Computed values

At the DFT-PBEsol level, cubic perovskite cesium lead tribromide (+2% uniaxial strain along [110], other dimensions held) shows a lowest zone-center optical phonon frequency (negative if imaginary) of -25.78 cm-1.
At the PET-OMat-S (machine-learned potential) level, PbSSnTe [Pmmn] (+2.4% uniaxial strain along [001], other dimensions held) shows a lowest zone-center optical phonon frequency (negative if imaginary) of -40.62 cm-1.